formula & space group & case & theory & result \\
\hline
CdSSn & #156 & +2.4% biaxial strain in the (0001) plane & mTASK & near-Fermi-level density of states (DOS, window half-width ≈ 0.2 eV) 0.265 states/eV per atom; average Fermi velocity 6.973 10⁵ m/s \\
PSc$_5$Se$_4$ & #87 & at 2 GPa & SevenNet-l3i5 (machine-learned potential) & V/N 19.8 Å³ per atom \\